Computed values

Crystal & Space group & System & Method & Remark & Result \\
\hline
K3Sr2Y3Se8 & Pm & - & r2SCAN+rVV10 & - & mass that the first step gives off as Se 39.8 % \\
FeHfO3 & Pnma & - & r2SCAN+U & - & magnetic moment 0.0 μB per atom \\
tetragonal Ag1 Hg2 In1 Te4 & I$\bar{4}$, No. 82 & - & HSEsol & - & volume 33 Å³ per atom \\
NbMoF8 & Cmmm & - & r2SCAN & - & density 4.47 g/cm³; energy above competing phases 117 meV/atom; cohesive energy 4.83 eV/atom \\
Sr2CaGeH2 & Cmcm & - & r2SCANh & - & calculated least direct gap 1.10 eV; density 3.37 g/cm³ \\
SrMn2P2 & I4/mmm & - & r2SCAN+rVV10 & - & bulk modulus 58 GPa \\
tetragonal Rh1 Sc1 W2 & P4mm, No. 99 & - & r2SCAN & - & bulk modulus 191 GPa \\
Ca2Co3Ge5 & C2/c & - & r2SCAN & - & density 6.30 g/cm³; energy above competing phases 30 meV/atom; cohesive energy 4.13 eV/atom; states at Fermi level 0.34 per eV per atom \\
cubic B1 Eu1 Pd3 & Pm$\bar{3}$m, No. 221 & - & r2SCAN & - & magnetic moment 0.0 μB per atom \\
rhombohedral Cr1 Ru3 Si3 Te1 & R3, No. 146 & NM calculation & r2SCAN & - & formation energy -0.2 eV per atom \\
KNa2BO3 & Pmmn & - & G0W0 with the Bethe-Salpeter equation (from r2SCAN) & estimated for the indirect exciton, with the direct one at 5.57 eV & calculated optical gap by G0W0 and the Bethe-Salpeter equation 5.23 eV \\
tetragonal Ba2 Ge1 Mn4 P3 & P4/mmm, No. 123 & - & r2SCAN & - & volume 22 Å³ per atom \\